* hydroxylated (-111) face of monoclinic-phase HfO2 bearing 2.3 terminal and 2.3 bridging OH groups per square nanometer, Cl atom (in Cl3Ge; bonded to Ge, and to Hf of the surface; one of 2 alike) of reacted GeCl4 (split into Cl3Ge (on Hf and O) and Cl (on Hf)), adsorbed at a surface density of 0.76 × 10¹⁴ per cm²: r2SCAN ΔSCF on r2SCAN+rVV10 geometries (remark: its lab check passed, but had no case like this; other products may be lower) Cl 2p3/2 binding energy (referenced to the vacuum level of the adsorbate-free surface, calibrated to one measured line) 203.75 eV
* Ru(0001)-(2×2) with 0.25 ML of O in hcp sites, Cl atom (in Cl3Si; bonded to Si; Cl-Si 2.05 Å) of the adsorbed product of the step Si2Cl6 → SiCl3* + SiCl3* (SiCl3 = trichlorosilyl), adsorbed at a surface density of 0.99 × 10¹⁴ per cm²: r2SCAN ΔSCF on r2SCAN+rVV10 geometries (remark: its lab check passed, but had no case like this; the product may have lower forms) BE(Cl 2p3/2) relative to the Fermi edge with single-line experimental calibration 199.37 eV
* bare β-Ga2O3(010), Cl atom (in Cl3Ti; bonded to Ti) of the adsorbed product of the step TiCl4 → TiCl3* + Cl*, coverage 0.73 per nm²: PBEsol ΔSCF on r2SCAN+rVV10 geometries (remark: its lab check passed, but had no case like this; the surface is metastable, as it has a lower form; the product may have lower forms) Cl 2p3/2 binding energy (referenced to the vacuum level of the adsorbate-free surface, calibrated to one measured line) 204.99 eV
* AlN(0001) slab with three F adatoms per four first-layer Al atoms, Cl atom (bonded to Si, and to Al of the surface; Cl-Si 2.34 Å, Cl-surface Al 2.33 Å; one of 2 alike) of intact adsorbed SiCl4, adsorbed at a surface density of 1.00 × 10¹⁴ per cm²: HSE06 ΔSCF on r2SCAN+rVV10 geometries (remark: its lab check passed, but had no case like this; the slab has an unscreened polarization field; the slab's own field lowers the top's lines by roughly 0.55 eV against the substrate's; at best metastable, as a reacted form is lower; a bond of the surface opens) Cl 2p3/2 binding energy (referenced to the vacuum level of the adsorbate-free surface, calibrated to one measured line) 206.06 eV
* ZrO2(-111) (monoclinic, clean surface), Cl atom (in Cl5W; bonded to W, and to Zr of the surface; one of 2 alike) of reacted WCl6 (split into Cl5W (on O and Zr) and Cl (on Zr)), adsorbed at a surface density of 0.75 × 10¹⁴ per cm²: r2SCAN ΔSCF on r2SCAN+rVV10 geometries (remark: its lab check passed, but had no case like this; other products may be lower; less sure, as electrons probably drifted into a level that the hole pulls down) Cl 2p3/2 binding energy (referenced to the vacuum level of the adsorbate-free surface, calibrated to one measured line) 204.42 eV
* α-Al2O3 (0001) (hydroxylated, bridging OH: 15.3 nm⁻²), Cl atom (in Cl3W; bonded to W; accepting an H bond from O; one of 3 alike) of the adsorbed product of the step O-H* + O-WCl4* → (O)2WCl3* + HCl (earlier: WCl5 binds at O-H and loses Cl as HCl), adsorbed at a surface density of 0.73 × 10¹⁴ per cm²: HSE06 ΔSCF on r2SCAN+rVV10 geometries (remark: its lab check passed, but had no case like this; the product may have lower forms; less sure, as electrons probably drifted into a level that the hole pulls down) Cl 2p3/2 binding energy (referenced to the vacuum level of the adsorbate-free surface, calibrated to one measured line) 202.36 eV